Calculated properties

At the DFT (r2SCAN) level, orthorhombic Nb-Ga-Pd compound Nb₂Ga₃Pd₃ (C222) (remark: doubtful: the cell and its end members may not have kept one structure) shows an energy of mixing from NbPd3 and NbGa3 in the I4/mmm structure of 96.25 meV/atom.